Simulation summary

GeO4Si (I-4, No. 82)
functional: DFT-r2SCAN
bulk modulus B: 28 GPa

F12HIr2Na5 (C2, No. 5)
functional: DFT-r2SCAN
formation energy: -2.27 eV per atom

HfTc4Zr (F-43m, No. 216)
functional: DFT-r2SCAN
magnetization M: 0.00 μB/atom

BaPb2AuO6 (Cmmm)
functional: DFT-PBEsol
cell volume per atom: 15.9 Å³ per atom

trirutile O6Sb2Zn
functional: r²SCAN+rVV10
mass density: 6.65 g/cm3
energy relative to competing phases: -118 meV/atom
atomization energy per atom: 4.38 eV per atom
measured: density = 6.73 g/cm³ (ordoñezite, calculated from X-ray cell)

CuNbZn2Zr2 (P4/mmm, No. 123)
functional: DFT-PBE
magnetization M: 0.00 μB/atom

O3SbSc (R3m, No. 160)
functional: DFT-HSE06
theoretical E_g: 4.68 eV

Br2GeLa2 (P-3m1, No. 164)
functional: r²SCAN+D4
mass density: 5.00 g/cm3
energy relative to competing phases: -11 meV/atom

ClF6Li3 (C2/m, No. 12)
functional: DFT-HSE06
formation energy: -1.98 eV per atom

IrSSb (Pmn2_1, No. 31), temperature: 300
functional: Boltzmann equation in PET-MAD, on a structure that the potential relaxed and DFT didn't
MLIP-BTE ⟨κ_lat⟩ at 300 K: 29.08 W m⁻¹ K⁻¹
phonon thermal conductivity in the direction of highest conductivity at 300 K from Boltzmann transport calculations with an ML potential: 35.35 W m⁻¹ K⁻¹
lowest directional lattice thermal conductivity at 300 K from the Boltzmann transport equation with a machine-learning interatomic potential: 25.77 W m⁻¹ K⁻¹
lattice thermal conductivity anisotropy ratio κ_max/κ_min at 300 K (BTE, machine-learned potential): 1.37
average lattice thermal conductivity without isotope scattering at 300 K from the Boltzmann transport equation with a machine-learned interatomic potential: 29.63 W m⁻¹ K⁻¹
average phonon broadening relative to mode frequency at 300 K from the BTE with a machine-learning force field: 0.3 %

PtGaAl (F-43m)
functional: DFT-PBE
mass density: 9.11 g/cm3
energy relative to competing phases: 13 meV/atom
atomization energy per atom: 4.60 eV per atom
density of states at the Fermi level: 0.39 per eV per atom

LiMoNaO4 (Imma, No. 74)
functional: DFT-r2SCAN
magnetization M: 0.00 μB/atom

Ta3Be2 (P4/mbm)
functional: DFT-PBE
formation energy: -0.18 eV per atom

Al7C7Y3 (P-3, No. 147)
functional: DFT-r2SCAN
cell volume per atom: 13.0 Å³ per atom

CaZn (Cmcm)
functional: DFT-PBEsol
electrical resistivity at 300 K: 18.6 μΩ cm

Ag2Sn2Sr (I4/mmm, No. 139)
functional: DFT-r2SCAN
formation energy: -0.38 eV per atom

pyrochlore Mn2O7Tl2
functional: DFT-HSE06
theoretical direct band gap: 1.89 eV
mass density: 8.75 g/cm3

Pd2RbSe3 (R-3m, No. 166)
functional: DFT-HSE06
theoretical E_g: 1.29 eV

In4Te3 (Pnnm, No. 58)
functional: r²SCAN+rVV10
mass density: 6.22 g/cm3
energy relative to competing phases: -1 meV/atom
atomization energy per atom: 2.96 eV per atom

LiInSnO4 (Imma)
functional: DFT-HSE06
theoretical E_g: 3.93 eV

AgAsF6 (R-3, No. 148), spin polarisation off
functional: DFT-r2SCAN
theoretical E_g: 2.90 eV

Ac2HgCdIn2Ga4 (P-4m2)
functional: DFT-r2SCAN
formation energy: -0.50 eV per atom

Br2ClRb (Pnma, No. 62)
functional: DFT-HSE06
theoretical direct band gap: 3.51 eV

AsSb (P6_3mc, No. 186)
functional: r²SCAN+rVV10
mass density: 4.58 g/cm3
energy relative to competing phases: 98 meV/atom
atomization energy per atom: 2.84 eV per atom
measured: AsSb (allemontite, R-3m): density = 6 g/cm³